Calculated properties

## orthorhombic Y(CO$_3$)(OH) (Fdd2)
r2SCAN, static, by perturbation theory results
powder-averaged static SHG coefficient: 3.04 pm/V
max. static d$_{eff}$ (all polarizations parallel): 4.79 pm/V

## rhombohedral F3 O3 Sc1 W1 (R3)
r2SCAN, static, by perturbation theory results
powder-averaged static SHG coefficient: 4.51 pm/V
max. static d$_{eff}$ (all polarizations parallel): 6.45 pm/V

## tetragonal Be1 K1 O4 V1 (I-4)
r2SCAN, static, by perturbation theory results
powder-averaged static SHG coefficient: 3.70 pm/V
max. static d$_{eff}$ (all polarizations parallel): 5.06 pm/V

## NaGaGeSe4 (I-4)
r2SCAN, static, by perturbation theory results
powder-averaged static SHG coefficient: 17.30 pm/V
max. static d$_{eff}$ (all polarizations parallel): 23.64 pm/V

## rhombohedral O6 Te1 Tl2 W1 (R3m)
r2SCAN, static, by perturbation theory results
powder-averaged static SHG coefficient: 9.43 pm/V
max. static d$_{eff}$ (all polarizations parallel): 12.43 pm/V

## monoclinic F1 O3 Rb1 W1 (Cm)
r2SCAN, static, by perturbation theory results
powder-averaged static SHG coefficient: 10.90 pm/V
max. static d$_{eff}$ (all polarizations parallel): 18.13 pm/V

## monoclinic H2 Na1 O4 V1 (Pc)
r2SCAN, static, by perturbation theory results
powder-averaged static SHG coefficient: 7.96 pm/V
max. static d$_{eff}$ (all polarizations parallel): 15.69 pm/V

## NbO2Br (Ama2)
r2SCAN, static, by perturbation theory results
powder-averaged static SHG coefficient: 14.92 pm/V
max. static d$_{eff}$ (all polarizations parallel): 32.85 pm/V

## Ca4YO(BO3)3 (Cm)
r2SCAN, static, by perturbation theory results
powder-averaged static SHG coefficient: 1.45 pm/V
max. static d$_{eff}$ (all polarizations parallel): 2.18 pm/V

## TiGeO4 (I-4)
r2SCAN, static, by perturbation theory results
powder-averaged static SHG coefficient: 3.72 pm/V
max. static d$_{eff}$ (all polarizations parallel): 5.09 pm/V

## hexagonal potassium calcium carbonate fluoride (P-6m2)
r2SCAN, static, by perturbation theory results
powder-averaged static SHG coefficient: 1.61 pm/V
max. static d$_{eff}$ (all polarizations parallel): 2.33 pm/V

## cubic calcium chloride iodide (P2$_1$3)
r2SCAN, static, by perturbation theory results
powder-averaged static SHG coefficient: 2.63 pm/V
max. static d$_{eff}$ (all polarizations parallel): 3.59 pm/V